{"compound": "InGaZnO₄ (amorphous)", "system": "O atom (bonded to 3 In and 1 Ga; 3.10 Å from the defect) at an O vacancy holding two H (charge +2; as one H on metal and a hydroxyl; the missing O was bonded to 3 In and 1 Zn; nearest metals In at 2.0 Å, In at 2.3 Å, In at 2.4 Å, Zn at 2.4 Å and Zn at 3.0 Å)", "method": "r2SCAN", "remark": "such values missed their lab check; a learned potential made the glass", "quadrupole coupling C_Q of ¹⁷O [MHz]": -1.92, "field-gradient asymmetry η": 0.33}